First-principles data

ordered HgGe0.5Si0.5As2 (I-4) by DFT (PBEsol) => volume 24.5 Å^3/atom
Sr2Sb2O7 (Imma), -1.6% biaxial strain in the (001) plane by DFT (r2SCAN) => volume 13.4 Å^3/atom
Au2BaSi2 (Fmmm) by hybrid DFT (HSE06) => volume 21.2 Å^3/atom
Rh4As4SeS3 (Cm) by MACE-MPA-0+D3(BJ) (machine-learned potential) => volume 17.1 Å^3/atom